Simulation summary

With transition-state theory on r²SCAN+rVV10 (no better than guessing on published processes), we obtain for the initial uptake of (cyclopentadienyl)tris(dimethylamido)hafnium after the inhibitor trimethoxy(phenyl)silane (100 Pa; a layer with a one-molecule gap in each cell wherever it stays) on clean W(110) surface versus an a-SiO₂ surface with 4.1 OH groups per nm² (under 10 Pa of precursor) (remark: this method missed its lab check on sticking probabilities; first steps on ideal surfaces, not a film's selectivity; one patch of a glass that a learned potential made; the slab has a lower form; this approach missed its lab check on selectivity; uptake on W(110) may be too high) a log10 of the uptake rate ratio of W(110) to SiO₂ at 150 °C of 0.0, a log10 of the uptake rate ratio of W(110) to SiO₂ at 250 °C of 0.0 and a log10 of the uptake rate ratio of W(110) to SiO₂ at 350 °C of 0.0.